zinc-blende AlAs [F-43m], vacancy of Al next to a vacancy of As, charge 0
functional: r2SCAN
Bader charge of As (one atom 2.8 Å from the defect's centre): -1.80 e
Bader charge of As (mean over 2 atoms 2.9 Å from the defect's centre): -1.80 e
Bader charge of Al (mean over 3 atoms 3.6 Å from the defect's centre): 1.89 e
Bader charge of Al (mean over 4 atoms 4.1 Å from the defect's centre): 1.96 e
Bader charge of Al (mean over 2 atoms 4.2 Å from the defect's centre): 1.97 e
Bader charge of Al (mean over 3 atoms 4.9 Å from the defect's centre): 1.97 e